Simulation summary

Crystal & Symmetry & Functional & ΔEf [eV/atom] \\
\hline
Au5 Bi2 & #12 & r2SCAN & 0.05 \\